DFT results

| Compound | Symmetry | Method | Formation energy [eV/atom] | expt. |
|---|---|---|---|---|
| trigonal AlSiCN | P3m1 | DFT (r2SCAN) | -0.9 | - |
| MgGeAs2 | I-42d | hybrid DFT (HSE06) | -0.3 | - |
| rhombohedral Sn4Se3S | R-3m | r2SCAN+rVV10 | -0.4 | - |
| chalcopyrite CdSiAs2 | I-42d | DFT (r2SCAN) | -0.2 | formation enthalpy -74.5 kJ/mol |